First-principles data

Ag₂ZrCl₆ in R3̄, #148, (0001) in-plane biaxial strain of +2%, no out-of-plane cell relaxation | r2SCAN+D3(BJ) | mean NN distance: 2.509 angstrom | minimum first-shell coordination distance d_min of Zr: 2.480 angstrom | maximum first-shell bond length around zirconium: 2.480 angstrom
In4N2PAs in Pm, +2.25% shear strain between [010] and [001] | r2SCAN | mean NN distance: 2.280 angstrom | minimum first-shell coordination distance d_min of In: 2.166 angstrom | maximum first-shell bond length around indium: 2.574 angstrom